Calculated properties

| crystal | system | functional | remark | result |
|---|---|---|---|---|
| non-crystalline SiO2 with 4.1 surface OH groups per square nanometer | reaction OH* + AcOH → OAc* + H2O (AcOH = acetic acid), 1.45 nm² cell, gas at 10 Pa | transition-state theory on ωB97M-V//r²SCAN+rVV10 | r2SCAN+rVV10 missed its lab check on sticking probabilities; one patch of a glass that a learned potential made; the slab has a lower form | log10 of the net rate per site in s⁻¹, ignoring competing reactions (150 °C) -2.3; log10 of the net rate per site in s⁻¹, ignoring competing reactions (250 °C) -2.1; log10 of the net rate per site in s⁻¹, ignoring competing reactions (350 °C) -1.9; log10 of the net rate per site in s⁻¹, ignoring competing reactions (450 °C) -1.8 |
| non-crystalline Al2O3 with 7.2 surface OH groups per square nanometer | reaction O-H* + MoCl5 → O-MoCl4* + HCl at a full inhibitor layer of ethanethiol (bound by EtSH + OH* → C2H5S* + H2O; 4.5 per nm²), 1.11 nm² cell, gas at 10 Pa | transition-state theory on rev-vdW-DF2//r²SCAN+rVV10 | not checked against measurements; an unconfirmed saddle; one patch of a glass that a learned potential made; the slab has a lower form; with estimated vibrations | log10 of the net rate per site in s⁻¹, ignoring competing reactions (250 °C) -13.6; log10 of the net rate per site in s⁻¹, ignoring competing reactions (400 °C) -11.1; log10 of the net rate per site in s⁻¹, ignoring competing reactions (550 °C) -9.5 |
| bare Cu(111) | reaction SiMe3(NEt2) → SiMe3* + NEt2* (SiMe3(NEt2) = (diethylamino)trimethylsilane), 0.88 nm² cell, gas at 10 Pa | transition-state theory on optB88-vdW//r²SCAN+rVV10 | r2SCAN+rVV10 missed its lab check on sticking probabilities; crowded by its periodic images; the product can fall back, so it assumes a further step that takes 1 s; with estimated vibrations | log10 of the net rate per site in s⁻¹, ignoring competing reactions (150 °C) -14.8; log10 of the net rate per site in s⁻¹, ignoring competing reactions (250 °C) -12.1; log10 of the net rate per site in s⁻¹, ignoring competing reactions (350 °C) -11.2; log10 of the net rate per site in s⁻¹, ignoring competing reactions (450 °C) -11.5 |
| non-crystalline HfO2 with 6.7 surface OH groups per square nanometer | reaction O-H* + HfCp(NMe2)3 → O-Hf(C5H5)(NMe2)2* + HNMe2 (HfCp(NMe2)3 = (cyclopentadienyl)tris(dimethylamido)hafnium) at a full inhibitor layer of ethanethiol (bound by EtSH + OH* → C2H5S* + H2O; 3.3 per nm²), 1.19 nm² cell, gas at 10 Pa | transition-state theory on r²SCAN+rVV10 | not checked against measurements; a surface atom is drawn up, over an unknown barrier; an unconfirmed saddle; one patch of a glass that a learned potential made; with estimated vibrations | log10 of the net rate per site in s⁻¹, ignoring competing reactions (150 °C) -3.4; log10 of the net rate per site in s⁻¹, ignoring competing reactions (250 °C) -3.6; log10 of the net rate per site in s⁻¹, ignoring competing reactions (350 °C) -3.7 |
| amorphous Si3N4 with 4.3 NH2 and 4.3 NH per nm² | reaction N-H* + AlHMe2 → N-AlHMe* + CH4 (AlHMe2 = hydridodimethylaluminium), 1.16 nm² cell, gas at 10 Pa | transition-state theory on rev-vdW-DF2//r²SCAN+rVV10 | this method missed its lab check on sticking probabilities; a higher saddle may lie on the way; its edge-sharing tetrahedra may be unusually reactive; one patch of a glass that a learned potential made; the slab has a lower form; with estimated vibrations | log10 of the net rate per site in s⁻¹, ignoring competing reactions (150 °C) 0.7; log10 of the net rate per site in s⁻¹, ignoring competing reactions (250 °C) 3.0; log10 of the net rate per site in s⁻¹, ignoring competing reactions (350 °C) 3.0; log10 of the net rate per site in s⁻¹, ignoring competing reactions (450 °C) 2.4 |
| bare tungsten(110) | reaction Ta(NtBu)(NMe2)3 → C10H26N4Ta* + H* (by C-H scission; Ta(NtBu)(NMe2)3 = (tert-butylimido)tris(dimethylamido)tantalum) at a full inhibitor layer of butanethiol (bound by BuSH → C4H9* + S* + ½ H2; 2.7 per nm²), less one molecule per cell,, 1.48 nm² cell, gas at 10 Pa | transition-state theory on rev-vdW-DF2//r²SCAN+rVV10 | not checked against measurements; an unconfirmed saddle; assumes that the H is carried off; the inhibitors move aside, over an unknown barrier; with estimated vibrations | log10 of the net rate per site in s⁻¹, ignoring competing reactions (150 °C) -4.7; log10 of the net rate per site in s⁻¹, ignoring competing reactions (250 °C) -5.1; log10 of the net rate per site in s⁻¹, ignoring competing reactions (350 °C) -5.3 |
| bare Ru(0001) | reaction HfCp2Cl2 → C10H9Cl2Hf* + H* (by C-H scission; HfCp2Cl2 = dichlorobis(cyclopentadienyl)hafnium) at a full inhibitor layer of acetylacetone (enol) (bound by Hacac → C5H7O2* + ½ H2; 2.5 per nm²), 1.57 nm² cell, gas at 10 Pa | transition-state theory on rev-vdW-DF2//r²SCAN+rVV10 | not checked against measurements; an unconfirmed saddle; assumes that the H is carried off; the inhibitors move aside, over an unknown barrier; with estimated vibrations | log10 of the net rate per site in s⁻¹, ignoring competing reactions (150 °C) -11.3; log10 of the net rate per site in s⁻¹, ignoring competing reactions (250 °C) -9.5; log10 of the net rate per site in s⁻¹, ignoring competing reactions (350 °C) -8.2 |
| clean TiN(100) | reaction RuCp2 → C10H9Ru* + H* (by C-H scission, with the H going to the surface's N; RuCp2 = bis(cyclopentadienyl)ruthenium) at a full inhibitor layer of 3-hexyne (bound by hexyne → C6H9* + ½ H2; 2.8 per nm²), less one molecule per cell,, 1.78 nm² cell, gas at 10 Pa | transition-state theory on r²SCAN+rVV10 | not checked against measurements; the product can fall back, so it assumes a further step that takes 1 s; with estimated vibrations | log10 of the net rate per site in s⁻¹, ignoring competing reactions (150 °C) -15.1; log10 of the net rate per site in s⁻¹, ignoring competing reactions (250 °C) -14.5; log10 of the net rate per site in s⁻¹, ignoring competing reactions (350 °C) -14.1 |